First-principles data

Formula	Space group	Functional	Result	experiment
SnSiO4	P321	PBE	hole effective mass (harmonic mean over directions) 1.494 m_0	-
wurtzite indium antimonide	-	HSE06	calculated band-gap energy 0.3 eV	InSb (cubic, F-43m): band gap 0.18 eV (300 K)